Task: estimate the BLYP result for NaLiCuF6 (space group P-31c, trigonal) (remark: doubtful: it includes the strain energy of another functional's geometry).
Answer: ΔHf -2.16 eV per atom

Task: estimate the HSE06+BSE result for AgGa2PSe2 (space group I-4m2, tetragonal).
Answer: median energy of optical excitations 4.433 eV

Q: What does GLLB-SC give for GaAl2N3 (space group P3m1, trigonal) (remark: doubtful)?
A: The directionally averaged hole effective mass (harmonic mean) is 0.683 m_0.

Task: estimate the DFT-PBEsol result for SrZnO2 (space group R-3m) (+2% biaxial strain in the (10-10) plane, other dimensions held).
Answer: average electron effective mass 0.49 m_0

Task: estimate the AM05 result for Fe2ZrGa2 (space group I4/mmm, tetragonal).
Answer: N(E) within ~0.2 eV of EF 0.633 states/eV per atom, spin polarisation near the Fermi level -3.38 % and largest atomic spin magnetic moment 2.109 μ_B

Task: estimate the mBJ result for α-manganese sulphate (under +4.5% shear between [010] and [100]).
Answer: net spin moment 0.83 μB/atom

Task: estimate the DFT-PBEsol result for NdMnOTe2 (space group C2/m).
Answer: D_calc 7.461 g/cc, average nearest-neighbor distance 2.401 angstrom, lattice constant a 11.76 angstrom, length of lattice vector b 3.970 angstrom, c lattice constant 8.978 angstrom and lattice parameter β (conventional cell) 92.16 deg

Q: What does DFT-PBEsol give for Sc4Ru3Pd (space group I41/amd, tetragonal)?
A: The ΔHf is -0.66 eV per atom.